DFT results

At the r²SCAN level, Ca3IrO6 (space group R-3) (at 600 K) shows a median mean free path Λ of thermal energy carriers of 29 nm, a median heat-carrier speed of 2.9 km/s and a τ_median of heat-conducting phonons of 9.4 ps. At the r2SCAN+U level, hexagonal MnInO3 (space group P6_3cm, no. 185) (at 300 K) shows a median mean free path Λ of thermal energy carriers of 33 nm, a median heat-carrier speed of 3.1 km/s and a τ_median of heat-conducting phonons of 9.6 ps.